DFT results

monoclinic V₂NiO₆(100) surface in C2/c, #15, 2 O termination above V and O, from the bulk band edges by r2SCAN+U → EA 6.38 eV
tetragonal CoLa₂BaS₅(001) surface in I4/mcm, #140, a half layer of S termination above BaCo, from the bulk band edges by hybrid DFT (HSE06) → EA 4.38 eV
monoclinic WCaSr₂O₆(101̄) surface in P2₁/c, #14, O termination above O, from the bulk band edges by DFT (r2SCAN) → EA 2.45 eV
hexagonal Bi₂SrO₆(101̄2) surface in P6₃/mcm, #193, O termination above O and Bi, from the bulk band edges by hybrid DFT (HSE06) → EA 5.68 eV